According to r2SCAN+rVV10, one Nb atom on free-standing monolayer 1H-MoS2 with Nb in place of one Mo (activated state for permeation through the membrane) has an absolute out-of-plane displacement from the sheet mid-plane of 0.71 Å, an atoms-in-molecules (AIM) charge on Nb of 1.44 e, a site-projected moment of Nb (Hirshfeld scheme) of 0.00 Bohr magnetons, a total magnetisation of 0.0 Bohr magnetons, a r_min(Nb–S) of 2.26 Å and a r_min(Nb–Mo) of 2.48 Å.